Computed values

- orthorhombic KH₂N (P2₁2₁2), neutral N self-interstitial (Nᵢ), 32-atom cell: r2SCAN largest shift of a host atom 1.002 Å
- orthorhombic FeCoNi₄ intermetallic (Pmm2), (110) surface, 8.0 Å film: HISS work function 4.3 eV
- melilite-type MnSr₂Ge₂OS₆, P replacing O (P_O), 1 in 4: PBEsol (remark: not the ground state) net spin moment of the cell 19 μB, largest spin moment on one atom 3.962 μB
- rhombohedral cadmium zinc selenide Cd₅Zn₂Se₇ (R3m): PBEsol shear modulus (Hill average) 17.65 GPa, Young's modulus (Hill average) 47.77 GPa, elastic constant C11 80.62 GPa, elastic constant C12 40.82 GPa
- monoclinic Ni₄TiZrHfAs₄ (Pm), Ta replacing Ti (Ta_Ti), 1 in 4: r2SCAN density of states within about 0.4 eV of the Fermi level 0.391 states/eV per atom
- monoclinic Pt₂S₂SeTe (P2/m), neutral Pt vacancy (V_Pt) (next to 4 S and 2 Se), 24-atom cell: HSE06 density of states within about 0.4 eV of the Fermi level 0.305 states/eV per atom
- tetragonal TaCoCuAl intermetallic (P4mm): PBEsol volume 13 Å³/atom
- ZrO2 (C2/m), (010) surface, 10.4 Å film: TASK electron affinity 1.1 eV [observed: ZrO2 (phase not stated): electron affinity 2.5 eV]
- monoclinic NbV₂Cr₂₁ intermetallic (C2/m): optPBE-vdW density of states within about 0.4 eV of the Fermi level 0.688 states/eV per atom
- rhombohedral Ag₃Al₄ intermetallic (R3̄m), (112̄0) surface, 4.4 Å film: r2SCAN (remark: doubtful: the cells may differ in a second way, such as a distortion that only some of them made, so their differences needn't come from the stated change) mean distance to the nearest neighbour 2.589 Å, shortest distance between two atoms 2.573 Å
- LaTi₂Ga₄ intermetallic, (100) slab, about 14 Å thick (on the ordered crystal's own axes), with Al for the outermost Ga: HSE06 density of states within about 0.2 eV of the Fermi level 0.787 states/eV per atom
- monoclinic Zr₈C₃N₄ (C2/m), neutral Zr vacancy (V_Zr) (next to 3 C and 3 N), 30-atom cell: HSE06 density of states within about 0.4 eV of the Fermi level 0.229 states/eV per atom
- Ga6Se5S (P3m1), neutral Se vacancy (site 2 of 5), 36-atom cell: r2SCAN+D3(BJ) mean outward shift of the defect site's first shell of neighbours -0.336 Å, largest shift of a host atom 0.339 Å
- tetragonal AlIn₂As₂Sb (I4̄m2), (100) surface, 6.5 Å film: PBEsol surface energy 0.6 J/m2
- tetragonal MgAuZn₂ intermetallic (I4̄m2), (100) surface, 8.1 Å film: PBEsol surface energy 1.1 J/m2
- TiTcPtAl (F-43m), Ge substituting for Al, 25% Ge: LDA computed gap between filled and empty levels 0.000 eV
- hexagonal barium palladium telluride BaPdTe (P6₃/mmc), neutral Ba vacancy (V_Ba), 24-atom cell, from the pure elements: r2SCAN formation energy 3.9 eV
- hexagonal indium bismuth antimonide InBiSb (P6₃/mmc): r2SCAN formation energy 0.1 eV/atom
- Au8Cu6InGa (Cmmm): r2SCAN formation energy -0.1 eV/atom
- trigonal W₂Nb₂S₅Te₃ (P3m1), neutral antisite S on the Te sublattice (S_Te) (site 2 of 3), 36-atom cell: r2SCAN+D3(BJ) mean outward shift of the defect site's first shell of neighbours -0.049 Å, largest shift of a host atom 0.065 Å
- tetragonal Ru₂NiAl₂ intermetallic (I4mm), (110) surface, 8.3 Å film: HSE06 work function 5.0 eV
- orthorhombic titanium aluminum oxide Ti₃AlO (Cmcm), (110) surface, 5.8 Å film: MS-B86bl density of states within about 0.2 eV of the Fermi level 0.952 states/eV per atom
- tetragonal RuNi₂Ga₃ intermetallic (P4/mmm), Mn replacing Ni (Mn_Ni), 1 in 8: r2SCAN lattice constant a 3.017 Å, lattice constant c 8.359 Å, mean distance from the doped site to its 14 nearest neighbours 2.724 Å, change in volume per atom 1.346 %
- cubic VMoMn₄ intermetallic (F4̄3m), Co replacing Mn (Co_Mn), 1 in 16: LDA density of states within about 0.4 eV of the Fermi level 1.407 states/eV per atom